{"compound": "tetragonal calcium scandium tantalum oxide (Ca2ScTaO6)", "space_group": "P4/mmm", "method": "GGA-PBE", "density [g/cm³]": 5.104, "mean distance to the nearest neighbour [Å]": 2.115, "lattice constant a [Å]": 4.014, "lattice constant c [Å]": 8.119, "mean distance from the Sc site to its 6 nearest neighbours [Å]": 2.040}
{"compound": "orthorhombic nickel gold silver antimonide (Ni5Au7AgSb3)", "space_group": "Amm2", "method": "GGA-PBEsol", "density [g/cm³]": 13.80, "mean distance to the nearest neighbour [Å]": 2.653, "lattice constant a [Å]": 9.136, "lattice constant b [Å]": 5.588, "lattice constant c [Å]": 10.11, "mean distance from the Sb site to its 12 nearest neighbours [Å]": 2.890}
{"compound": "Sn3SSeTe", "space_group": "Imm2", "method": "GGA-PBE", "density [g/cm³]": 5.724, "mean distance to the nearest neighbour [Å]": 2.921, "lattice constant a [Å]": 4.289, "lattice constant b [Å]": 6.144, "lattice constant c [Å]": 13.10, "mean distance from the Sn site to its 6 nearest neighbours [Å]": 3.071}
{"compound": "cubic intermetallic W6PtCo", "space_group": "Pm-3", "method": "GGA-PBEsol", "density [g/cm³]": 18.77, "mean distance to the nearest neighbour [Å]": 2.514, "lattice constant a [Å]": 4.933, "mean distance from the Co site to its 12 nearest neighbours [Å]": 2.750}